First-principles data

Calculations on the (100) surface of MnP-type NiSi [Pnma] (7.7 Å film) with PET-OMat-S (machine-learned potential) yield a surface energy σ of 1.98 J m-2.
Calculations on the PTaC2(11-20) surface [R3m, no. 160] (6.1 Å thin film) with PET-OMAD-S (machine-learned potential) (remark: doubtful: the cells may differ in a second way, such as a distortion that only some of them made, so their differences needn't come from the stated change) yield a surface energy σ of 1.87 J m-2.
With r2SCAN+rVV10, we obtain for the Bi2Se3(100) surface [Pnma, no. 62] (5.8 Å thin film) (remark: doubtful: it includes the strain energy of another functional's geometry) a surface energy σ of 0.23 J m-2.
Calculations on the (100) surface of Cr3B4 [Immm] (7.3 Å film) with r2SCAN+rVV10 (remark: doubtful: it includes the strain energy of another functional's geometry) yield a surface energy σ of 4.07 J m-2.